DFT results

Calculations on the Ta–Mg complex (Ta(Hf)–Mg(Hf)) in hafnium oxide (HfO2) (Pca2_1) (charge -2, spin 1/2, about C1 symmetry, nucleus: Hf with 7 O at 1.98 to 2.27 Å, 3.88 Å from the atom with the most spin) with PBEsol on HSE06 geometries (remark: hardly checked against measurements for such a metal; the electron may be partly the host's own; the isotropic part lacks core polarization) yield an isotropic component of the ¹⁷⁷Hf hyperfine tensor of 6.99 MHz and a ¹⁷⁷Hf anisotropic hyperfine parameter b (A∥ = a + 2b) of 0.55 MHz.
Calculations on a Zn atom (with a share of the trapped electrons; neighbours O at 1.97, 2.01 and 2.43 Å; nearest metal Zn at 2.43 Å; 1.48 Å from the defect) at an O vacancy (charge 0; the missing O was bonded to 1 In and 3 Zn; nearest metals Zn at 1.5 Å, Zn at 1.7 Å, Zn at 1.8 Å, In at 2.8 Å and In at 2.9 Å) in indium zinc oxide (amorphous, 1 In per 2 Zn) with HSE06 ΔSCF on r2SCAN geometries (remark: not checked against measurements; a learned potential made the glass) yield a Zn 2p chemical shift in binding energy, referenced to the average of all Zn sites in the defect-free film of 0.62 eV.
With rev-vdW-DF2, we obtain for Nb in place of one Si atom 4.2 Å below the Ru/Si-terminated CsCl-type RuSi(110) surface a height h of Nb above the top atoms of the bare surface of -4.16 angstrom, an off-site relaxation distance of niobium of 0.06 angstrom, a shortest Nb–Ru distance of 2.55 angstrom, a shortest Nb–Si distance of 2.93 angstrom, a Bader charge of the niobium atom of 1.30 e and a max. host atom displacement of 0.12 angstrom.
Calculations on the product complex of Nb(N(CH3)2)5 + H2O2 → Nb(N(CH3)2)4(OOH) + HN(CH3)2 (gas-phase protolysis) (spin-zero state) with r2SCAN-D4//ωB97X-D3(BJ) (remark: not checked against measurements) yield a ΔH_298 with respect to the isolated reactants of -141.4 kJ mol⁻¹.
Calculations on an adsorbed Ni monomer at a type-B step (triangular microfacet) on Co(0001) with transition-state theory on RPBE (remark: the same calculation in r2SCAN+rVV10 missed its lab check on barriers; only a scale, as the barrier is under 3 kT) yield a single-path rate of terrace migration by hopping at 250 °C of 1.7e+11 s⁻¹ and a single-path rate of terrace migration by hopping at 400 °C of 3.1e+11 s⁻¹.
Calculations on B at the Σ3 (112)[1-10] symmetric tilt grain boundary (coherent twin) in bcc W (areal solute density 1.36 atoms/nm²) with RPBE (remark: the same calculation in r2SCAN missed its lab check) yield a lowest segregation energy E_seg,min with respect to the most stable solute site in bulk W (negative if bound) of -1.54 eV.
With DFT-r2SCAN, we obtain for an O atom (bonded to 2 Ga and 1 Zn; 2.79 Å from the defect) at an O vacancy (charge +2; the missing O was bonded to 2 In and 1 Ga; nearest metals In at 2.3 Å, In at 2.3 Å, Ga at 3.2 Å, Ga at 3.3 Å and Ga at 3.3 Å) in amorphous InGaZnO_x (In/Ga/Zn molar ratio 1/1/2) (remark: such values missed their lab check; a learned potential made the glass; includes a lasting rearrangement of the glass) a ¹⁷O QCC (C_Q) of 5.44 MHz and an electric field gradient asymmetry parameter of 0.84.
With DFT-HSE06, we obtain for the vacancy–As complex (Vac(Si)–As(Si)) in 4H-silicon carbide (one Si(h) and one Si(k) site, total magnetic moment 1 μB in charge state -2 and 0 μB in charge state -3, metastable configuration for charge -2) (remark: such values missed their lab check) a lattice relaxation energy in charge state -2, starting from the relaxed structure of charge state -3 of 0.37 eV, a Huang–Rhys factor on the q = -2 potential energy surface, starting from the q = -3 structure of 4.9, an effective phonon energy ħΩ in charge state -2, along the -2/-3 configuration coordinate of 67 meV, a lattice relaxation energy in charge state -3, starting from the relaxed structure of charge state -2 of 0.41 eV, a Huang–Rhys factor on the q = -3 potential energy surface, starting from the q = -2 structure of 5.1 and an effective phonon energy ħΩ in charge state -3, along the -2/-3 configuration coordinate of 72 meV.